crystal  system  theory  remark  reaction energy of the ligand's uptake [eV]
β-ZrF4(100) decorated with a single ZrF4 unit  reaction Zr(HCOO)2* + F* + HCOOH(g) → Zr(HCOO)3* + HF(g) at the added Zr atom (originally bonded to 6 F), 1.54 nm² cell  HSE06-D3(BJ)//r²SCAN+rVV10  not checked against measurements  -0.18
CuBr surface with (110) orientation  reaction Cu* + Br* + Hhfac(g) → Cu(hfac)* + HBr(g) at a top Cu atom (originally bonded to 3 Br), 1.78 nm² cell  ωB97M-V//r²SCAN+rVV10  not checked against measurements; a state may be metastable; the whole slab distorted, so it may not be the real surface  1.09
ZrO2(-111) (monoclinic, fluorinated surface, 18.0 F/nm²)  reaction Zr* + F* + HNMe2(g) → Zr(NMe2)* + HF(g) at a top Zr atom (originally bonded to 6 F; already out on the surface, 6.4 Å from its lattice site), in a rebuilt form of the surface, 1.33 nm² cell  rev-vdW-DF2//r²SCAN+rVV10  not checked against measurements; includes a rearrangement of the surface; the surface has many rebuilt forms, and lower ones may exist; the surface is metastable, as it has a lower form  0.82
β-PbF2(111)  reaction Pb* + NH3(g) → Pb(NH3)* at a top Pb atom (originally bonded to 7 F), 1.35 nm² cell  RPBE//r²SCAN+rVV10  not checked against measurements  -0.36
fluorinated rutile SnO2(110), with 9.3 F per nm²  reaction Sn* + F* + Hacnac(g) → Sn(acnac)* + HF(g) (acnac = 4-iminopent-2-en-2-olate) at a top Sn atom (originally bonded to 5 O and 1 F), 1.29 nm² cell  HSE06-D3(BJ)//r²SCAN+rVV10  not checked against measurements; a state may be metastable; sensitive to the slab's thickness  0.00
F/NH-terminated β-Si3N4(0001) (6.0 F/nm², 6.0 NH/nm²)  reaction Si* + F* + Zn(C2H5)2(g) → Si(C2H5)* + ZnF(C2H5)(g) at a top Si atom (originally bonded to 3 N and 1 F), 1.50 nm² cell  rev-vdW-DF2//r²SCAN+rVV10  not checked against measurements  0.35
GaF3(01-12) surface at a six-coordinate site  reaction Ga(hfac)2* + F* + Hhfac(g) → Ga(hfac)3* + HF(g) at a top Ga atom (originally bonded to 6 F), 2.01 nm² cell  HSE06-D3(BJ)//r²SCAN+rVV10  not checked against measurements; a state may be metastable  1.08
amorphous ZrF4 model  reaction Zr(hfac)3* + F* + Hhfac(g) → Zr(hfac)4* + HF(g) at a top Zr atom (originally bonded to 6 F), 1.39 nm² cell  rev-vdW-DF2//r²SCAN+rVV10  not checked against measurements; a state may be metastable; crowded by its periodic images; one site of one small amorphous model  0.72
fluorine-terminated bixbyite-type In2O3(111) with a F surface density of 3.4 nm⁻²  reaction In(dmae)2* + F* + Hdmae(g) → In(dmae)3* + HF(g) (dmae = 2-dimethylaminoethoxide) at a top In atom (originally bonded to 3 O and 3 F), 1.78 nm² cell  rev-vdW-DF2//r²SCAN+rVV10  not checked against measurements; a state may be metastable; crowded by its periodic images  0.12
fluorine-terminated bixbyite-type Y2O3(111) with a F surface density of 3.1 nm⁻²  reaction Y(HCOO)2* + F* + HCOOH(g) → Y(HCOO)3* + HF(g) at a top Y atom (originally bonded to 3 O and 3 F), 1.94 nm² cell  ωB97M-V//r²SCAN+rVV10  not checked against measurements; a state may be metastable  0.11
SnF4 surface with (001) orientation  reaction Sn(tfac)2* + F* + Htfac(g) → Sn(tfac)3* + HF(g) (tfac = trifluoroacetylacetonate) at a top Sn atom (originally bonded to 6 F), 1.65 nm² cell  rev-vdW-DF2//r²SCAN+rVV10  not checked against measurements; a state may be metastable; crowded by its periodic images  0.82
GaN (0001) slab carrying 0.75 F per top Ga  reaction Ga(NMe2)2* + F* + HNMe2(g) → Ga(NMe2)3* + HF(g) at a top Ga atom (originally bonded to 3 N and 3 F), 1.40 nm² cell  RPBE//r²SCAN+rVV10  not checked against measurements; a state may be metastable; includes a rearrangement of the surface; the polar slab has an unscreened field  2.46